Computed values

1. In5P4As (space group Imm2): PBE0@PBE theoretical VBM–CBM gap 1.4 eV
2. ZrSeTe (space group P3m1), sheet, 3 layers: DFT (PBEsol) theoretical VBM–CBM gap 0.0 eV
3. intermetallic RuIn3 (space group P42/mnm), (001)-oriented surface, 3.6 Å slab: DFT (PBE) (remark: doubtful: so small a gap may close between the k-points) theoretical VBM–CBM gap 0.0 eV
4. In3P2As (space group Imm2), (010)-oriented surface, 19.2 Å slab: MS2 theoretical VBM–CBM gap 0.9 eV
5. SiGe5N8 (space group I-4): DFT (PBEsol) theoretical VBM–CBM gap 2.2 eV
6. Cs2TiF6 (cesium hexafluorotitanate) (space group P-3m1): hybrid DFT (HSE06) theoretical VBM–CBM gap 7.0 eV
7. zinc blende indium arsenide, (110)-oriented surface, 6.6 Å slab: RPBE theoretical VBM–CBM gap 0.6 eV [observed: bulk InAs (zincblende, F-43m): band gap = 0.35 eV (300 K)]
8. body-centered cubic molybdenum, (110)-oriented surface, 4.5 Å slab: LDA (VWN) theoretical VBM–CBM gap 0.0 eV [observed: bulk Mo (Im-3m): band gap = 0 eV (a metal, no gap)]